First-principles data

BFe$_{4}$Gd (space group P6/mmm, no. 191) was studied in r²SCAN, where its closest Fe–B contact distance equals 2.11 angstrom, its first-neighbor distance r(Fe–Fe) equals 2.50 angstrom, its closest Gd–B contact distance equals 2.94 angstrom and its closest Gd–Fe contact distance equals 2.94 angstrom.